First-principles data

When VCr2S6 (vanadium chromium sulfide) (space group P-31m) is calculated with HSE06 (remark: doubtful: it includes the strain energy of another functional's geometry), the energy of mixing from VS2 and CrS2 in the P-3m1 structure is -12.11 meV/atom.